First-principles data

Crystal; Symmetry; Theory; Result
Y3Pt4Al4; Immm; DFT (r2SCAN); average volume per atom 18.9 Å³/atom
MgMn2(PO4)2; Amm2; r2SCAN+U; "nearest-neighbour bond length d(P–O) 1.50 Å; nearest-neighbour bond length d(Mg–O) 2.00 Å; nearest-neighbour bond length d(Mn–O) 2.06 Å"
V4GeAsN2; P-6m2; DFT (r2SCAN); "spectral reflectance R(λ) at 450 nm 48 %; spectral reflectance R(λ) at 550 nm 55 %; spectral reflectance R(λ) at 633 nm 57 %; spectral reflectance R(λ) at 650 nm 58 %"
Y2Co2Ag; P4/mbm; DFT (r2SCAN); "free-carrier plasma energy without interband screening 3.09 eV; lowest bare plasma energy over all polarisations 2.99 eV; lowest plasmon energy 12.51 eV; negative of the ratio of the real to the imaginary part of the permittivity at 633 nm 0.18; solar absorptivity of the opaque material 41 %; visible light transmittance of a 10 nm film 27 %"
RhPd2Zn3; P4/mmm; DFT (r2SCAN); "ε_1 at 633 nm -5.9; ε_2 at 633 nm 17"
CsCuIF; P3m1; r2SCAN+rVV10 shifted to the HSE06 gap; "photon energy at which the direct absorption coefficient reaches 1 μm⁻¹ 3.03 eV; calculated E_onset − E_g 0.01 eV; photon energy at which the direct absorption coefficient reaches 10 μm⁻¹ 4.58 eV; α_dir(589 nm) 0.00 per μm; photovoltaic efficiency limit of a 0.5 μm film from direct optical transitions 4.2 %"
Ba2Pd6ZnGa; C2/m; DFT (r2SCAN); "V_zz at the Ba nucleus -0.92 ×10²¹ V/m²; EFG asymmetry (Ba) 0.82; magnitude of e²qQ/h at the Ba site 5.25 MHz; highest-frequency Ba NQR line 2.91 MHz; V_zz at the Zn nucleus -8.93 ×10²¹ V/m²; EFG asymmetry (Zn) 0.17"
molybdenum tribromide; P63/mcm; r2SCAN+U+rVV10 shifted to the HSE06 gap; "ordinary refractive index at 589 nm 2.23; refractive index along the c axis at 589 nm 2.45"